Simulation summary

crystal, system, theory, remark, I_IR per cell (E ⊥ surface) [km/mol]
clean (2 × 1) Si(001) surface, "band of the antisymmetric N-H stretch of NH2 bonded to Si (one mode per cell) at the reacting site after the step NH3(g) → NH2* + H* (at the two atoms of one dimer (bare Si and bare Si)), 2.4 nm² cell", r²SCAN+rVV10, "not checked against measurements; this method's intensities are noisy on Si and Ge, and weak ones by twofold or more; the product may have lower forms", 1.3
low-cristobalite SiO2(101) (single-silanol coverage: 4.9 nm⁻²), "band of the O-H stretch of weakly hydrogen-bonded OH bonded to Si (2 modes per cell) at the reacting site before the step O-H* + SiMe2(NMe2)2 → O-SiMe2(NMe2)* + HNMe2, 1.6 nm² cell", r²SCAN+rVV10, not checked against measurements, 35
β-Si3N4(0001) surface terminated with 6.0 NH2 and 6.0 NH per nm², "band of the rock of NH2 bonded to two Si (one mode per cell) at the reacting site after the step N-MoCl4* + NH3 → N-MoCl3(NH2)* + HCl (earlier: MoCl5 binds at N-H and loses Cl as HCl; one surface proton had also moved), 1.5 nm² cell", r²SCAN+rVV10, "not checked against measurements; the product may have lower forms; less sure, as it couples to atoms that were held", 2.3
"hydroxylated (010) β-Ga2O3 (OH coverage: 5.8 nm⁻² terminal, 5.8 nm⁻² bridging)", "band of the O-H stretch of hydrogen-bonded OH bonded to two Ga (the 2nd highest in wavenumber of 4 such; 2 modes per cell), 1.4 nm² cell", r²SCAN+rVV10, not checked against measurements; noisy force constants, 130
bare Ru(0001), "band of the rock of CH3 bonded to C (mixed with the C-C stretch of CH3 bonded to C; the lower in wavenumber of 2 such; one mode per cell) at the reacting site after the step EtSH → SEt* + H* (EtSH dissociates at a bond to H), 1.0 nm² cell", PBEsol, not checked against measurements; the product may have lower forms, 5.7
fully H-covered Ge(111) surface (one terminal H per first-layer Ge), "band of the symmetric Hf-Cl stretch of Cl bonded to Hf (one mode per cell) at the reacting site after the step Ge-H* + HfCl4 → Ge-HfCl3* + HCl, 1.2 nm² cell", PBEsol, not checked against measurements; the product may have lower forms, 12
hydroxylated alpha-Al2O3 (0001) carrying 15.3 × 10¹⁴ bridging OH/cm², "band of the bend of OH bonded to two Al and Mo (mixed with the bend of OH bonded to two Al; the 4th highest in wavenumber of 4 such; one mode per cell) at the reacting site after the step O-H* + MoOCl4 → O-MoOCl3* + HCl, 1.4 nm² cell", r²SCAN+rVV10, "not checked against measurements; the product may have lower forms; less sure, as it couples to atoms that were held", 46
H-covered In0.5Ga0.5P(001)-2×2, "band of the P-H stretch of PH bonded to Ga, In and P (one mode per cell) at the reacting site before the step PH3(g) + H* → PH2* + H2(g) (at a surface P atom; with one H on each dimer), 1.3 nm² cell", PBEsol, not checked against measurements, 1.7
AlN(10-10) with 1 ML OH atop surface Al and 1 ML H atop surface N (one per site), "band of the O-H stretch of weakly hydrogen-bonded OH bonded to Al (6 modes per cell), 0.9 nm² cell", r²SCAN+rVV10, not checked against measurements, 85
"(110) face of zinc-blende ZnS covered with one H2S per outermost zinc atom, with one in three molecules dissociated into SH and H", "band of the S-H stretch of SH2 bonded to Zn (the 5th highest in wavenumber of 6 such; one mode per cell), 1.2 nm² cell", r²SCAN+rVV10, not checked against measurements, 37
hydroxylated (-111) face of monoclinic-phase HfO2 with singly coordinated OH at 2.3 nm⁻² and bridging OH at 2.3 nm⁻², "band of the bend of OH bonded to two Hf (the 2nd highest in wavenumber of 5 such; one mode per cell) at the reacting site before the step O-H* + O-HfCl3* → (O)2HfCl2* + HCl (earlier: HfCl4 binds at O-H and loses Cl as HCl), 1.3 nm² cell", r²SCAN+rVV10, not checked against measurements, 18